Calculated properties

r²SCAN run on Cu3Au3Ga2 [R32] finished: electrons per atom (filled shells, Cu 3d) = 9.8, band centre from the Fermi level (filled shells, Cu 3d) = -2.72 eV, electrons per atom (filled shells, Au 5d) = 9.6, band centre from the Fermi level (filled shells, Au 5d) = -5.06 eV, electrons per atom (filled shells, Ga 4s) = 1.4, band centre from the Fermi level (filled shells, Ga 4s) = -6.66 eV